Compound  Space group  Functional  Result
Y4ZrN5  I4/m  r2SCAN  G 139 GPa; tensile modulus 334 GPa; Poisson's ratio ν 0.20; density 6.13 g/cm^3; bulk modulus B 187 GPa; Ranganathan–Ostoja-Starzewski anisotropy index 0.00
trigonal O12 Se2 Ta3 Tl1  No. 164  r2SCAN  Se–O nearest-neighbor distance 1.72 Å; Ta–O nearest-neighbor distance 1.88 Å; Tl–O nearest-neighbor distance 3.23 Å
cubic Fe1 Mn2 V1  No. 216  r2SCAN  imaginary part of the interband dielectric function at 0.5 eV 42; imaginary part of the interband dielectric function at 0.75 eV 21; imaginary part of the interband dielectric function at 1 eV 11; imaginary part of the interband dielectric function at 1.25 eV 11; imaginary part of the interband dielectric function at 1.5 eV 15; imaginary part of the interband dielectric function at 2 eV 20
rhombohedral Fe9 Sc1 Ta2  No. 166  r2SCAN  Sc-projected spin moment magnitude from a calculation with spin-orbit coupling 0.42 μB; Ta-projected spin moment magnitude from a calculation with spin-orbit coupling 0.62 μB; total spin magnetic moment with spin-orbit coupling 18.39 μB per formula unit